Computed values

crystal; space group; case; measured; functional; remark; result
Sc4SbS3; Pmm2; -; -; MACE-MPA-0 (machine-learned potential); -; "polycrystalline shear modulus in the Voigt-Reuss-Hill approximation 45.46 GPa; VRH Young's modulus 113.2 GPa; Poisson's ratio (Hill) 0.245; longitudinal wave speed cL in a polycrystal 5.734 km s⁻¹; shear sound speed (polycrystalline) 3.334 km s⁻¹; θD from the mean sound velocity 404.4 K"
RuO4 (ruthenium tetroxide); C2/c; at 1.5 GPa; -; rev-vdW-DF2; -; median optical transition energy 4.185 eV
GaAl3BAs5; R3m; R3m ordering, 7% unlike pairs; -; HSE; -; volume 21.0 A^3/atom
In4Ga4SeSTe6; Pm; -; -; BEEF-vdW; doubtful: it includes the strain energy of another functional's geometry; formation enthalpy -0.23 eV/atom
Ga4B3P7; Imm2; with the lattice vectors of Al4B3P7; -; r²SCAN; -; harmonic average of the effective mass of holes over crystal directions 0.253 m_0
AuAgCo6In4; P3m1; -; -; GGA-PBEsol; -; net magnetic moment μ 0.60 μB/atom
cubic Mn3Ga; Fm-3m; at 6 GPa; Mn3Ga (tetragonal DO22, I4/mmm) at ambient pressure: band gap 0 eV (a metal, no gap); HSE; -; theoretical energy band gap 0.00 eV
Fe2Pd8Ga; C2/m; -; -; PBEsol+SOC; -; net magnetic moment μ 0.71 μB/atom
Pt5Ni4; C2/m; -; -; mBEEF; -; theoretical energy band gap 0.00 eV
Hf2Zr2Se7Te; Cm; at 6 GPa; -; r2SCAN+D3(BJ); -; "cell parameter a 24.36 Å; b 3.678 Å; c 6.384 Å; crystal density 7.340 g/cm³; mean distance to the closest neighbouring atom 2.647 Å; shortest Zr nearest-neighbour distance 2.631 Å"
Fe6C3N2; R-3m; at 4 GPa; -; HSE; -; DOS within ~0.4 eV of EF 0.252 states/eV per atom
Cu2InAlO4; P2/m; at 3 GPa; -; LDA; -; average electron effective mass 0.58 m_0
Hg4Ag5; I4/mmm; with the lattice vectors of Au4Ag5; -; r²SCAN; -; DOS within ~0.2 eV of EF 0.255 states/eV per atom
TaTiW4; C2/m; -0.8% uniaxial strain along [010]; -; r²SCAN; -; "cell parameter a 10.20 Å; b 3.153 Å; c 6.366 Å; crystal density 16.46 g/cm³; mean distance to the closest neighbouring atom 2.727 Å; shortest Ti nearest-neighbour distance 2.787 Å"
Pb2NbO4; I4/mmm; -; -; GGA-PBEsol; without LO-TO splitting; highest optical phonon frequency at Γ 545 1/cm
PtWS4; R-3m; -; -; PET-OMat-S (machine-learned potential); doubtful: it includes the strain energy of another functional's geometry; formation enthalpy -0.39 eV/atom
GeH3BrClF; Pnma; -; -; r2SCAN+D3(BJ); -; harmonic average of the effective mass of holes over crystal directions 2.629 m_0
InAlTe2; I-42d; -; -; HSE; -; average electron effective mass 0.34 m_0
FePtNi2; P4/mmm; -; -; RPA@PBEsol; doubtful: it includes the strain energy of another functional's geometry; formation enthalpy -0.22 eV/atom
Ta2CoCu; I4/mmm; -; -; PET-OMat-S (machine-learned potential); -; formation enthalpy 0.02 eV/atom
HfPt2S2Se4; P3m1; -; -; rev-vdW-DF2; -; formation enthalpy -0.77 eV/atom
Al6N3As2P; Cm; -; -; r2SCAN-L; -; DOS within ~0.4 eV of EF 0.034 states/eV per atom
TaFeNi2; Amm2; -; -; BEEF-vdW; -; formation enthalpy -0.21 eV/atom
La2Rh4PtBi3; P-4m2; -; -; HSE; -; volume 21.8 A^3/atom